Calculated properties

WC predicts that monoclinic TaNb₃P₄ (#9) (Cc ordering, 38% unlike pairs) (remark: doubtful: it includes the strain energy of another functional's geometry) has a configurational energy (C2 ordering taken as zero) of 0.075 meV atom⁻¹.
HSE06@PBE gives Zn6WTeN8 (Pm) (+2.4% uniaxial strain along [001], other dimensions held) a computed band gap of 2.41 eV.